Computed values

Crystal & Case & Method & Remark & Vibrational frequency of F in the fixed host (lowest of three modes) [cm⁻¹] & Vibrational frequency of F in the fixed host (middle of three modes) [cm⁻¹] & Vibrational frequency of F in the fixed host (highest of three modes) [cm⁻¹] \\
\hline
F adsorbed on Pd(111) & the most weakly bound atom of an adsorbed layer of 5.0 F atoms/nm² (3 per cell), with the others left on the surface, most stable site & rev-vdW-DF2 & - & 57 & 107 & 305 \\
F absorbed interstitially just under the (0001) surface of Ru & the most weakly bound atom of an adsorbed layer of 5.2 F atoms/nm² (3 per cell), with the others left on the surface, most stable site 2.15 to 4.3 Å deep & rev-vdW-DF2 & metastable, as a structure with a displaced host atom lies lower & 327 & 402 & 402 \\